| Formula | Symmetry | Theory | Remark | ω_max(Γ) [cm^-1] |
|---|---|---|---|---|
| takedaite (Ca3B2O6) | - | r2SCANh | without LO-TO splitting | 1293 |
| Sn2Ti3O10 | Cmm2 | r2SCAN | without LO-TO splitting | 790 |
| La3AgO6 | P2/m | r2SCANh | without LO-TO splitting | 614 |
| AlSc3O6 | R-3 | r2SCAN0 | without LO-TO splitting | 732 |
| HgCu2SiSeS3 | Cm | r2SCANh | without LO-TO splitting | 505 |
| Pt2Lu2O7 | Fd-3m | r2SCANh | without LO-TO splitting | 737 |
| AlY3O6 | Cmc21 | r2SCAN0 | without LO-TO splitting | 778 |
| Be2Ge2AsP3 | C2 | r2SCANh | without LO-TO splitting | 598 |
| PdPbF4 | I4/mcm | PBE0 | without LO-TO splitting | 502 |
| Al4GeO8 | C2/m | HSE06 | without LO-TO splitting | 917 |
| InGa7O12 | P-1 | r2SCANh | without LO-TO splitting | 775 |
| Zn5TeSe4 | I-4 | r2SCANh | without LO-TO splitting | 220 |